{"compound": "YSc2Au4Si4", "space_group": "No. 71", "method": "DFT-r2SCAN", "shear modulus G [GPa]": 60.4, "elastic modulus (E) [GPa]": 157, "ν": 0.30, "ρ [g/cm3]": 9.14, "bulk modulus [GPa]": 128, "universal anisotropic index": 0.14}